r2SCAN run on PdAuCu3 [C2/c], +1.5% shear strain between [010] and [100] finished: density of states within about 0.2 eV of the Fermi energy = 0.289 states/eV per atom, strain energy per atom = 0.635 meV atom⁻¹, stress in shear = 1.014 GPa
mBEEF run on V2Sn [I4/mmm], +4.5% biaxial strain in the (001) plane finished: density of states within about 0.2 eV of the Fermi energy = 0.501 states/eV per atom, ⟨vF⟩ = 3.100 10⁵ m/s, strain energy per atom = 38.85 meV atom⁻¹, mean in-plane stress (negative in compression) = 8.344 GPa
r2SCAN run on niobium carbide (NbC) [P-6m2, hexagonal], uniaxially strained by +1.6% along [0001] finished: density of states within about 0.2 eV of the Fermi energy = 0.799 states/eV per atom, ⟨vF⟩ = 3.721 10⁵ m/s, strain energy per atom = 5.382 meV atom⁻¹, axial stress under uniaxial loading (tensile positive) = 9.891 GPa
r²SCAN+SOC run on neptunium iridium silicide (NpIr2Si2) [P4/nmm, tetragonal], uniaxially strained by +2.25% along [001], zero transverse strain (remark: not the ground state) finished: density of states within about 0.2 eV of the Fermi energy = 0.875 states/eV per atom, largest local magnetic moment (spin contribution) = 3.428 μB, largest orbital moment magnitude on any atom = 2.360 μB
r2SCAN run on Ti2MoGe2Si4 [C222, orthorhombic], biaxially strained by +1.5% in the (100) plane, cell otherwise fixed finished: density of states within about 0.2 eV of the Fermi energy = 0.302 states/eV per atom, strain energy per atom = 8.240 meV atom⁻¹, mean in-plane stress (negative in compression) = 6.005 GPa
OFR2 run on Ni2CuSn [P4/mmm], on the lattice of Pd2CuSn finished: density of states within about 0.2 eV of the Fermi energy = 0.621 states/eV per atom, ⟨vF⟩ = 4.257 10⁵ m/s, largest local magnetic moment (spin contribution) = 0.000 μB
AM05 run on Mg2HfPO6 [R3, rhombohedral] (remark: doubtful: the average over energy may be far from the value at the Fermi level itself, and can even change the other way) finished: density of states within about 0.2 eV of the Fermi energy = 0.486 states/eV per atom
BEEF-vdW run on FePt6In intermetallic [P4/mmm, tetragonal] finished: density of states within about 0.2 eV of the Fermi energy = 0.830 states/eV per atom, spin polarization near the Fermi level = 1.64 %, largest local magnetic moment (spin contribution) = 3.334 μB, orbital magnetic moment of the most magnetic element = 0.050 μB
PBEsol run on Ca2Pd6Ga intermetallic [C2/m, monoclinic], uniaxially strained by -1% along [100] finished: density of states within about 0.2 eV of the Fermi energy = 0.380 states/eV per atom, strain energy per atom = 0.645 meV atom⁻¹, axial stress under uniaxial loading (tensile positive) = -1.156 GPa
LDA run on IrAl3 intermetallic [P63/mmc, hexagonal] finished: density of states within about 0.2 eV of the Fermi energy = 0.239 states/eV per atom
mBEEF run on ordered CGe0.5Si0.5 [R3m, rhombohedral] finished: density of states within about 0.2 eV of the Fermi energy = 0.219 states/eV per atom
HSEsol run on Mg7Sn intermetallic [Fm-3m, cubic], biaxially strained by +3% in the (001) plane finished: density of states within about 0.2 eV of the Fermi energy = 0.332 states/eV per atom
SG4 run on RuNi3Ge2Si2 [Amm2], +1% uniaxial strain along [010] finished: density of states within about 0.2 eV of the Fermi energy = 0.202 states/eV per atom
r2SCAN run on tantalum nickel boride (TaNi2B4) [Immm, orthorhombic] finished: density of states within about 0.2 eV of the Fermi energy = 0.368 states/eV per atom, G_VRH = 145.8 GPa, Hill-averaged Young's modulus = 373.5 GPa, isotropic Poisson ratio (VRH) = 0.281, speed of sound (longitudinal, polycrystalline) = 7.118 km s⁻¹, vt (polycrystal) = 3.927 km s⁻¹
PBEsol+SOC run on Ca2SnS2Se2 [I4/mmm, tetragonal] finished: density of states within about 0.2 eV of the Fermi energy = 0.382 states/eV per atom
mTASK run on GaAl2BP4 [Imm2, orthorhombic] finished: density of states within about 0.2 eV of the Fermi energy = 0.198 states/eV per atom